First-principles data

Calculations on InAlPAs in Pmm2 with DFT (LDA) yield a Hill-averaged shear modulus GH of 37.28 GPa, an E_VRH of 95.56 GPa, a Poisson's ratio (Voigt–Reuss–Hill average) of 0.282, a longitudinal sound velocity vl (polycrystalline) of 5.294 km s⁻¹, a polycrystalline shear wave velocity of 2.918 km s⁻¹ and a ΘD (elastic) of 338.1 K.
Calculations on SnGe2O6 in C2 with rigid-ion Morse (force field) yield a Hill-averaged shear modulus GH of 13.57 GPa, an E_VRH of 27.81 GPa, a frequency of the highest optical mode at Γ in the computed cell of 1009 1/cm, a Poisson's ratio (Voigt–Reuss–Hill average) of 0.025, a longitudinal sound velocity vl (polycrystalline) of 2.757 km s⁻¹ and a polycrystalline shear wave velocity of 1.925 km s⁻¹.
Calculations on orthorhombic ordered MgZnSi0.5Ge0.5O4 in Imm2 with rigid-ion Morse (force field) yield a Hill-averaged shear modulus GH of 91.68 GPa, an E_VRH of 235.2 GPa, a frequency of the highest optical mode at Γ in the computed cell of 902.0 1/cm and an enthalpy of mixing ΔH_mix from the Imma end members MgZnSiO4 and MgZnGeO4 of 4.853 meV per atom.
Calculations on tetragonal Ag2ReTcO8 in I-4 with DFT-PBE yield a Hill-averaged shear modulus GH of 4.45 GPa, an E_VRH of 12.71 GPa, a frequency of the highest optical mode at Γ in the computed cell of 928.3 1/cm, an enthalpy of mixing ΔH_mix from the I41/a end members AgTcO4 and AgReO4 of 0.109 meV per atom, a Poisson's ratio (Voigt–Reuss–Hill average) of 0.428 and a longitudinal sound velocity vl (polycrystalline) of 2.452 km s⁻¹.